[PET-MAD-S 1.6 (machine-learned potential)] W3VTa2 (Cmmm, #65), (010) surface plane, 9.0 Å thick layer: surface energy per unit area = 3.04 J/m^2
[rev-vdW-DF2] GeBiSbSe4 (R3m, #160), ultrathin sheet, 1 ML: mean distance to the closest neighbouring atom = 2.806 Å, height difference Δz between the highest and lowest atoms = 10.61 Å, cell length a = 4.029 Å